Simulation summary

| compound | space group | case | theory | volume change [%] |
|---|---|---|---|---|
| InAl₃P₂As₂ | R3m | P = 6 GPa | r2SCAN | -6.527 |
| MoVS₂Se₂ | P3m1 | P = 4 GPa | r2SCAN+D3(BJ) | -6.778 |
| elemental nitrogen (N) | Immm | P = 3 GPa | r2SCAN+D3(BJ) | -23.92 |
| SnSi2 | I-4m2 | at 2 GPa | r2SCAN | -2.550 |
| InGa7Se6S2 | P3m1 | at 2 GPa | r2SCAN+D3(BJ) | -5.518 |
| rhombohedral lanthanum orthoferrite | R3̄c | P = 2.5 GPa | r2SCAN | -1.638 |
| TiSiC2 | P63mc | at 5 GPa | r2SCAN | -2.510 |
| zinc silicon nitride (ZnSiN₂) | R3̄m | P = 4 GPa | PBEsol | -1.534 |
| AlB2N2P | I-4m2 | at 20 GPa | r2SCAN | -7.499 |
| Cu₂HgPbS₄ | I4̄2m | P = 2 GPa | r2SCAN | -2.825 |
| BaMnGe | P4/nmm | P = 1 GPa | PBEsol | -3.669 |
| In₄NP₂As | R3m | P = 6 GPa | r2SCAN | -6.888 |
| H₄NF | P6₃mc | P = 12 GPa | HSE06 | -28.20 |
| Ti₂Pt₂Ni₂InAl | P4̄m2 | P = 3 GPa | r2SCAN | -1.592 |
| CsRb₃K₂As₂ | P3m1 | P = 1 GPa | r2SCAN | -6.406 |
| Al₃BP₃Sb | P3m1 | P = 2 GPa | PBEsol | -2.355 |
| Cd₂AsI | I4̄2d | P = 2 GPa | HSE06 | -5.610 |
| CB₄Cl₆O | R3m | P = 3 GPa | r2SCAN+D3(BJ) | -15.22 |
| LaLuZrGa₂ | I4̄m2 | P = 2 GPa | r2SCAN | -2.695 |
| Ga₄AlN₄As | I4̄m2 | P = 20 GPa | r2SCAN | -9.775 |
| GaSb₃STe₅ | R3m | P = 2 GPa | r2SCAN+rVV10 | -5.026 |
| Cd₃Zn₃SeTe₅ | P3m1 | P = 2 GPa | HSE06 | -4.114 |
| BaZrN₂ | P4/nmm | P = 12 GPa | r2SCAN | -8.889 |
| GeSi₂ | P3̄m1 | P = 1.5 GPa | r2SCAN | -1.611 |